DFT results

compound; system; method; remark; Ru 3d5/2 binding energy (referenced to the Fermi level, calibrated to one measured line) [eV]; Ru 3d5/2 chemical shift referenced to the substrate's own Ru 3d5/2 line [eV]
Ru(0001)-(1×1)-H with H in all fcc hollows; "surface Ru atom (bonded to 4 H and 9 Ru, and to Al of the adsorbate; 0.2 Å above the adsorbate-free surface's top heavy atom; one of 2 alike) beside intact adsorbed AlH3(NMe3), areal coverage of 0.99 per square nanometer"; RPBE ΔSCF on r2SCAN+rVV10 geometries; its lab check passed, but had no case like this; 279.96; -0.03